With r2SCAN meta-GGA, we obtain for a Zn atom (bonded to 4 O; to 5 O without the defect; 2.30 Å from the defect) at an O vacancy holding one H (charge +1; as H on metal; the missing O was bonded to 1 In, 1 Ga and 2 Zn; nearest metals Zn at 1.8 Å, In at 2.2 Å, Zn at 2.3 Å, Zn at 3.0 Å and Ga at 3.1 Å) in amorphous InGaZnO4 quenched at 3 K/ps (remark: not checked against measurements; a learned potential made the glass; without the cell's charged background, about 0.2 eV higher per unit of positive charge; with the core hole its sign may differ) an initial-state Zn 1s binding-energy shift (relative to its element's mean in the defect-free film) of 0.24 eV and an initial-state Zn 1s binding-energy shift (relative to the same atom without the defect) of 0.30 eV.

Calculations on Ni(CH2CHCH2)* + H* → Ni* + CH3CHCH2* on NiAl(110) (mixed Al/Ni termination) with RPBE//rev-vdW-DF2 (remark: the saddle is only one stage's, and another may be higher; DFT didn't follow the whole path) yield an activation barrier from the separately adsorbed reactants of 1.28 eV.

With r2SCAN+rVV10, we obtain for w-AlN with 18.8% Hf and 6.25% compensating vacancies on the cation sublattice (stress-free, one quasi-random Al36Hf9N48 cell, single domain) (remark: not checked against measurements) an elastic constant C11 of 311 GPa, an elastic constant C12 of 133 GPa, an elastic constant C13 of 111 GPa, an elastic constant C33 of 230 GPa and an elastic constant C44 of 95 GPa.

With r2SCAN+rVV10//rev-vdW-DF2, we obtain for the reaction SiCl* → Cl* + Si* on Ni/Si-terminated NiSi(010) (axes b < a < c) (remark: the same calculation in rev-vdW-DF2 missed its lab check; the saddle is mainly another motion than the bond's breaking) an activation barrier from the adsorbed reactant of 0.54 eV.

Calculations on H2 adsorbed on hydroxylated monoclinic ZrO2(-111), with 4.5 bridging OH per nm², carrying the product of Mo(CO)6 → Mo(CO)5* + CO (1.33 nm² cell) with HSE06-D3(BJ)//r2SCAN+rVV10 (remark: not checked against measurements) yield a molecular adsorption energy (negative if bound) of -0.22 eV.

Calculations on an isolated pair of neutral Ar and K atoms (lowest electronic state found, head-on collision, by centre-of-mass energy) with scalar-relativistic PBE0 (remark: not checked against measurements) yield a distance of closest approach (at 1 eV) of 2.383 Å, a distance of closest approach (at 3 eV) of 2.069 Å, a distance of closest approach (at 10 eV) of 1.715 Å, a distance of closest approach (at 30 eV) of 1.369 Å, a distance of closest approach (at 100 eV) of 0.988 Å and a distance of closest approach (at 300 eV) of 0.724 Å.

With RPBE, we obtain for the Σ41 (540)[001] symmetric tilt grain boundary in CsCl-type RuAl (remark: not checked against measurements; a lower structure may exist; may depend on the cell's size) a work of separation of 3.13 J/m².

Calculations on the band of the O-C stretch of C bonded to Mo and O (the higher in wavenumber of 2 such; one mode per cell) at the reacting site after the step Mo(CO)6 → Mo(CO)5* + CO on hydroxylated m-HfO2(-111) surface (OH coverage: 2.3 nm⁻² terminal, 2.3 nm⁻² bridging) (1.3 nm² cell) with rev-vdW-DF2 (remark: the product may have lower forms) yield a mean length of the stretching bonds of 1.172 Å.

Calculations on cyclo[C(CH3)(SiI2)CHCHCHCH] adsorbed on Sc/Si-terminated ScSi(010) (axes c < a < b) with rev-vdW-DF2 (remark: a pose with a barely broken bond is lower; some starts fell apart, so it may be short-lived) yield a net Bader charge on the adsorbate of -0.91 e, a work function change on adsorption (one adsorbate per 1.16 nm²) of 0.31 eV and a highest harmonic wavenumber of the adsorbate of 3122 cm-1.

Calculations on the electron-impact fragmentation of RuF2(CO)2 gas into the cation RuF(CO)2⁺ and the atomic anion F⁻ with CCSD(T)//ωB97X-D3(BJ) (remark: not checked against measurements; a ground state's spin is unsure) yield a thermochemical threshold energy at 0 K of 9.18 eV.

Calculations on an isolated system of one neutral yttrium atom and one neutral tellurium atom (lowest electronic state found, relative to the separate atoms) with scalar-relativistic CCSD(T) (remark: not checked against measurements; less sure, as one determinant describes the pair poorly) yield an interaction energy (1.5 Å apart) of 39.01 eV.

Calculations on an O atom (bonded to 3 In and 1 Ga; 2.78 Å from the defect) at an O vacancy (charge +2; the missing O was bonded to 2 In and 2 Zn; nearest metals Zn at 2.2 Å, Zn at 2.4 Å, In at 2.5 Å, In at 2.7 Å and Ga at 2.9 Å) in a-In–Ga–Zn–O with cation ratio In:Ga:Zn = 2:1:1 with r2SCAN meta-GGA (remark: such values missed their lab check; a learned potential made the glass; includes a lasting rearrangement of the glass) yield a quadrupole coupling C_Q of ¹⁷O of 2.51 MHz and a field-gradient asymmetry η of 0.67.